Computed values

| compound | symmetry | system | theory | remark | result |
|---|---|---|---|---|---|
| amorphous-phase In₂O₃ | - | O atom (bonded to 3 In; 3.55 Å from the defect) at interstitial H (charge -1; as H on metal; nearest metals In at 2.0 Å, In at 2.0 Å, In at 2.6 Å, In at 2.8 Å and In at 3.4 Å) | HSE06 on r²SCAN geometries | such values missed their lab check; a learned potential made the glass; usually not the lowest form at this charge | ¹⁷O quadrupolar coupling constant C_Q 4.65 MHz |
| wurtzite GaN | P63mc | interstitial Mo, net spin 3 μB at charge +3 and 2 μB at charge +2 | DD-r²SCAN | - | configuration-coordinate difference ΔQ between the q = +3 and q = +2 equilibrium geometries 2.28 amu^½ Å; ΔR_max between charge states +3 and +2 0.21 angstrom |
| α-quartz silicon dioxide | P3₂21, No. 154 | Y on the Si site (YSi), charge 0, spin 1/2, about C1 symmetry, nucleus: Si with 4 O at 1.60 to 1.61 Å, 3.53 Å from the atom with the most spin | PBEsol on HSE06 geometries | the isotropic part lacks core polarization | A_iso(²⁹Si) 2.29 MHz; A_dip(²⁹Si) (A∥ = A_iso + 2A_dip) -0.46 MHz |
| organosilicate glass (SiCOH) with one methyl group to each Si (modelled as Si22C22O33H66) | - | reaction Si-O + HCl → Si-Cl + H-O of one molecule with one Si-O bond, at one 1.63 Å bond picked as typical, with the attacked Si bonded to 3 O and 1 C, and the leaving O to 2 Si at an angle of 145° to the bond, in the product | r²SCAN+rVV10 | the glass is a bond-switching model | Bader effective charge of the Si being attacked 3.06 e; atoms-in-molecules (AIM) net charge of the leaving oxygen -1.48 e; net Bader charge on the reacting molecule's Cl -0.77 e; Bader effective charge of the H atom that undergoes transfer 0.65 e |
| clean Ru(0001) | - | reaction PC4H11O3* + PC4H10O3* → P2C8H19O5* + H2O* at a full inhibitor layer of butylphosphonic acid (bound by BuPO3H2 → PC4H10O3* + ½ H2; 5.7 per nm²), 1.57 nm² supercell | r²SCAN+rVV10 | this method missed its lab check on layers' densities and losses; a lower path may exist; other bonds change too | energy barrier 1.63 eV |
| clean Cu(111) | - | reaction Ru(tmm)(CO)3 → Ru(tmm)(CO)2* + CO* (Ru(tmm)(CO)3 = tricarbonyl(trimethylenemethane)ruthenium) at a full inhibitor layer of butanethiol (bound by BuSH → C4H9S* + ½ H2; 6.1 per nm²), less one molecule per cell,, 1.48 nm² slab cell, gas phase at 10 Pa | transition-state theory on optB88-vdW//r²SCAN+rVV10 | not checked against measurements; from a constrained structure, not a true saddle; the inhibitors move aside, over an unknown barrier; with estimated vibrations | log10 of the forward rate constant from the adsorbed state (s⁻¹) at 250 °C -17.0 |
| reaction Ta(N(CH3)2)* + H* → Ta* + HN(CH3)2* on Si-terminated TaSi2(10-12) | - | - | rev-vdW-DF2 | this method puts whole depositions too far uphill | reaction energy with each species adsorbed separately 1.10 eV |
| CuCl₂ surface with (001) orientation | - | reaction Cu* + 2 Cl* + 2 H2(g) → Cu vacancy + CuH2(g) + 2 HCl(g) at a top Cu atom (originally bonded to 4 Cl), 1.67 nm² surface cell | HSE06-D3(BJ)//r²SCAN+rVV10 | r2SCAN+rVV10 missed its lab check on which materials etch; a lower magnetic state may exist; its electronic state is in doubt | overall reaction energy per removed atom 6.01 eV |
| decomposition of chemisorbed or physisorbed C₂H₆ to surface-bound C₂H₅ and H on Al/Co-terminated CoAl(110) | - | - | harmonic transition-state theory on RPBE//rev-vdW-DF2 | the reactant is unbound in this method, so this means little | base-10 logarithm of the forward reaction rate constant in s⁻¹ at 200 °C 3.3; base-10 logarithm of the forward reaction rate constant in s⁻¹ at 300 °C 4.7; base-10 logarithm of the forward reaction rate constant in s⁻¹ at 400 °C 5.7 |
| gaseous TiHCl2⁻ | - | triplet, anion of: dichlorohydridotitanium | ωB97X-D3(BJ) | - | mode 1 harmonic frequency (6 modes sorted low to high) 88 1/cm; mode 2 harmonic frequency (6 modes sorted low to high) 230 1/cm; mode 3 harmonic frequency (6 modes sorted low to high) 297 1/cm; mode 4 harmonic frequency (6 modes sorted low to high) 356 1/cm; mode 5 harmonic frequency (6 modes sorted low to high) 474 1/cm; mode 6 harmonic frequency (6 modes sorted low to high) 1507 1/cm |
| MgO | Fm-3m | interstitial O, charge -1, spin 1/2, about D3d symmetry, nucleus: Mg with 6 O at 2.11 to 2.17 Å, 2.63 Å from the atom with the most spin, mean of 2 alike | DD-PBE0 on HSE06 geometries | this charge is never the stable one | ²⁵Mg NQCC 2.49 MHz; Voronoi atomic spin population ρ 0.003 electrons |
| gas-phase ion-pair dissociation e⁻ + SbBr₃ → SbBr₂⁺ + Br⁻ + e⁻ | - | - | PBE0-D3(BJ)//ωB97X-D3(BJ) | not checked against measurements | thermochemical threshold at 0 K 7.61 eV |